Computed values

amorphous SiO2 with 4.1 OH per nm², MoCl5 adsorbed on a full inhibitor layer of 1,2,4-triazole (bound by triazole + OH* → C2H2N3* + H2O; 3.4 per nm²), 1.45 nm² cell, gas at 10 Pa by transition-state theory on r²SCAN+rVV10 (remark: not checked against measurements; one patch of a glass that a learned potential made; the slab has a lower form; with estimated vibrations) -> log10 of the equilibrium fractional coverage by the intact molecule at 400 °C, ignoring reactions -3.7